## AgCu2SnSe4 (I-42m)
r2SCAN results
density of electronic states g(E) within roughly 0.4 eV on either side of the Fermi level: 0.527 states/eV per atom

## VCoGe (F4̄3m), neutral vanadium on the cobalt site, 24-atom cell
r²SCAN+rVV10 results
theoretical width of the largest electronic gap close to EF: 0.226 eV
theoretical electronic gap between occupied and empty levels: 0.226 eV